DFT results

C at the Be position (C(Be)) in wurtzite beryllium monoxide [P6₃mc] (-4 charge state, C relaxes to an interstitial-like position next to the vacated site) was studied in PBEsol, where its distance from C to O (the nearest O among the neighbors of C and of its starting site) equals 1.44 Å, its stretching force constant between C and O (the nearest O among the neighbors of C and of its starting site) equals 22.9 eV/Å², its distance from C to Be (the 2 nearest Be among the neighbors of C and of its starting site) equals 1.66 Å, its stretching force constant between C and Be (the 2 nearest Be among the neighbors of C and of its starting site) equals 13.1 eV/Å², its distance from C to Be (the 3rd to 4th nearest Be among the neighbors of C and of its starting site) equals 1.72 Å and its stretching force constant between C and Be (the 3rd to 4th nearest Be among the neighbors of C and of its starting site) equals 8.6 eV/Å². Within HSE06, C at the O position (C(O)) in monoclinic hafnium dioxide [P2₁/c] (3-fold O site, q = -2) is found to have a distance from C to O (the nearest O) of 2.65 Å, a stretching force constant between C and O (the nearest O) of 5.0 eV/Å², a distance from C to O (the 2nd nearest O) of 2.68 Å and a stretching force constant between C and O (the 2nd nearest O) of 5.2 eV/Å². C at the Ga position (C(Ga)) in beta-gallia (C relaxed away from the tetrahedral Ga position, charge state +1) was studied in PBEsol, where its distance from C to O (the nearest O among the neighbors of C and of its starting site) equals 1.29 Å, its stretching force constant between C and O (the nearest O among the neighbors of C and of its starting site) equals 32.6 eV/Å², its distance from C to O (the 2nd to 3rd nearest O among the neighbors of C and of its starting site) equals 1.32 Å, its stretching force constant between C and O (the 2nd to 3rd nearest O among the neighbors of C and of its starting site) equals 26.1 eV/Å², its distance from C to O (the 4th nearest O among the neighbors of C and of its starting site) equals 2.56 Å and its stretching force constant between C and O (the 4th nearest O among the neighbors of C and of its starting site) equals -1.7 eV/Å². C on O's site in rutile SnO2 [P42/mnm] (charge +4, C relaxed off the site, like an interstitial beside a vacancy) was studied in HSE06, where its distance from C to O (the 3 nearest O among the neighbors of C and of its starting site) equals 1.29 Å, its distance from C to O (the 4th nearest O among the neighbors of C and of its starting site) equals 2.58 Å, its distance from C to Sn (the nearest Sn among the neighbors of C and of its starting site) equals 2.73 Å, its distance from C to Sn (the 2nd nearest Sn among the neighbors of C and of its starting site) equals 3.65 Å and its distance from C to Sn (the 3rd nearest Sn among the neighbors of C and of its starting site) equals 5.04 Å. C at the Mg position (C(Mg)) in magnesium monoxide (relaxed off-site C configuration, +2 charge state) was studied in PBEsol, where its distance from C to O (the 3 nearest O among the neighbors of C and of its starting site) equals 1.31 Å, its stretching force constant between C and O (the 3 nearest O among the neighbors of C and of its starting site) equals 31.7 eV/Å², its distance from C to O (the 4th to 6th nearest O among the neighbors of C and of its starting site) equals 2.83 Å and its stretching force constant between C and O (the 4th to 6th nearest O among the neighbors of C and of its starting site) equals -1.4 eV/Å². Within HSE06, C at the Al position (C(Al)) in α-aluminium oxide [R3̄c] (relaxed off-site C configuration, +1 charge state) is found to have a distance from C to O (the 3 nearest O among the neighbors of C and of its starting site) of 1.29 Å, a stretching force constant between C and O (the 3 nearest O among the neighbors of C and of its starting site) of 32.0 eV/Å², a distance from C to O (the 4th to 6th nearest O among the neighbors of C and of its starting site) of 2.76 Å and a stretching force constant between C and O (the 4th to 6th nearest O among the neighbors of C and of its starting site) of -1.0 eV/Å².